When the (10-10) face of WC-type VN (space group P-6m2) is calculated with r2SCAN, the surface energy is 3.50 J/m2.
When the (112) face of TaHfP2 (space group Imm2) is calculated with r2SCAN, the surface energy is 1.79 J/m2.
We ran r²SCAN+rVV10 on the (001) surface of Li2Mg12ScAlO16 (space group Pmmm) and found that its surface energy is 1.22 J/m2.
We ran r2SCAN on the (151) face of Tb5O4F7 (space group Aem2) (remark: perhaps lowered by a distortion) and found that its surface energy is 0.92 J/m2.
When the (013) face of HfIn2O5 (space group Pnma) is calculated with r2SCAN, the surface energy is 0.85 J/m2.
When the (112) surface of Ba3La2Te10 (space group I4/mmm) is calculated with r²SCAN+rVV10, the surface energy is 0.49 J/m2.
When the (10-10) face of Ga3InN4 (space group P63mc) is calculated with r2SCAN, the surface energy is 1.63 J/m2.
When the (010) face of Sn2ZrSe4 (space group Pbam) is calculated with r2SCAN, the surface energy is 0.08 J/m2.
When the (221) face of Au2AgPd (space group P4/mmm) is calculated with r2SCAN, the surface energy is 1.20 J/m2.
When the (101) face of Re2TlKO8 (space group P-1) is calculated with r2SCAN, the surface energy is 0.18 J/m2.
When the (01-12) face of SrGe8O2 (space group P-3m1) is calculated with r2SCAN, the surface energy is 1.06 J/m2.
When the (110) face of Ga4GeS4 (space group Pa-3) is calculated with r2SCAN, the surface energy is 0.75 J/m2.
We ran r²SCAN+rVV10 on the (102) face of MnBiCa2Se4 (space group P4/mmm) and found that its surface energy is 0.55 J/m2.
When the (101) face of InO (space group I4/mmm) is calculated with r2SCAN, the surface energy is 0.68 J/m2.
We ran r2SCAN on the (211) face of AlLiSiTe4 (space group I-4) and found that its surface energy is 0.48 J/m2.
When the (010) face of InGeP (space group Pmn21) is calculated with r²SCAN+rVV10, the surface energy is 0.86 J/m2.
We ran r2SCAN on the (100) face of ZnMg23Sr6 (space group Fm-3m) (another cut) and found that its surface energy is 0.73 J/m2.
When the (14-50) face of ZnNO2F3 (space group P63/m) is calculated with r²SCAN+rVV10 (remark: perhaps lowered by a distortion), the surface energy is 0.31 J/m2.
We ran r2SCAN on the (30-31) surface of kagome FeSn (space group P6/mmm) and found that its surface energy is 1.11 J/m2.
We ran r2SCAN on the (001) surface of ZnGa3Al2As6 (space group P-4m2) and found that its surface energy is 0.76 J/m2.
We ran r²SCAN+rVV10 on the (100) face of InAc4Te3 (space group Pm-3m) and found that its surface energy is 0.62 J/m2.
When the (010) face of Pt2GeP2S (space group Pm) is calculated with r2SCAN, the surface energy is 1.57 J/m2.
We ran r2SCAN on the (210) surface of CsAgGe2Cl6 (space group Pa-3) and found that its surface energy is 0.10 J/m2.
We ran r2SCAN on the (221) face of IrBi3O7 (space group Cmcm) and found that its surface energy is 0.70 J/m2.
We ran r²SCAN+rVV10 on the (210) surface of half-Heusler TaCoSn (space group F-43m) (no spin) and found that its surface energy is 2.89 J/m2.
We ran r2SCAN on the (110) face of Al2TeO6 (space group Pbcn) and found that its surface energy is 1.74 J/m2.
We ran r²SCAN+rVV10 on the (001) face of ZnPrRbS3 (space group Pnma) and found that its surface energy is 0.51 J/m2.
When the (10-2) face of Pt5AsSe3 (space group Pc) is calculated with r2SCAN, the surface energy is 0.74 J/m2.
When the (110) face of IrBiK2O6 (space group Fm-3m) is calculated with r2SCAN, the surface energy is 0.39 J/m2.
When the (10-1) face of Po5Te4I (space group C2/m) is calculated with r²SCAN+rVV10, the surface energy is 0.25 J/m2.
When the (011) surface of Cs2TeSe2 (space group Cmc21) is calculated with r²SCAN+rVV10, the surface energy is 0.29 J/m2.
We ran r2SCAN on the (001) face of Al10NiMgTl2F36 (space group P-1) (remark: perhaps lowered by a distortion) and found that its surface energy is 0.81 J/m2.